Computed values

Q: What does r2SCAN give for Ni3Si deposited on Si(111), with segregated Zr?
A: The interfacial energy γ is 0.07 J m⁻².

Q: What does r2SCAN give for Y deposited on SiGe(100)?
A: The interfacial energy γ is -2.07 J m⁻².

Task: estimate the r2SCAN result for MoP deposited on H-terminated diamond(110).
Answer: interfacial energy γ 1.01 J m⁻²

Task: estimate the r2SCAN result for NiSi deposited on Si(100), with segregated O.
Answer: interfacial energy γ 0.55 J m⁻²

Q: What does r2SCAN give for ZrNi3 deposited on 4H-SiC(0001)?
A: The interfacial energy γ is 0.89 J m⁻².

Task: estimate the r2SCAN result for NbRh3 deposited on ZnS(001).
Answer: interfacial energy γ 0.86 J m⁻²

Task: estimate the r2SCAN result for YRh2 deposited on Si(111).
Answer: interfacial energy γ -1.08 J m⁻²

Task: estimate the r2SCAN result for Nb deposited on F-terminated diamond(100).
Answer: interfacial energy γ -1.82 J m⁻²